Computed values

1. gas-phase ligand exchange Rh(CH2CHCHCH2)Cp + AlCl3 → Rh(CH2CHCHCH2)Cl + AlCpCl2: ωB97X-D3(BJ) r(Rh–Cl) for the bond formed in the first product 2.24 Å, Mayer's bond order for the new rhodium-chlorine bond in the first-listed product 0.85, Hirshfeld charge q(Rh) in the first product 0.33 e, d(Al–C) of the new bond in the second product 2.19 Å, Mayer bond order (MBO) of the newly formed Al–C bond in the second product 2.18, net charge on Al in the second product from Hirshfeld population analysis 0.46 e
2. gas-phase silylation TS for RhCl(PF3)2 + Si2H6 → Rh(SiH3)(PF3)2 + SiH3Cl, S = 0 pathway, step 2 of 2: ωB97X-D3(BJ) d(Rh–Cl) for the bond broken by the reaction 2.39 Å, Rh-Cl Mayer bond order (bond broken by the reaction) 0.53, d(Si–Si) of the breaking bond 3.53 Å, breaking Si–Si bond order from Mayer analysis 0.03, Rh–Si distance (bond formed in the reaction) 2.40 Å, MBO of the Rh–Si bond that forms in the reaction 0.82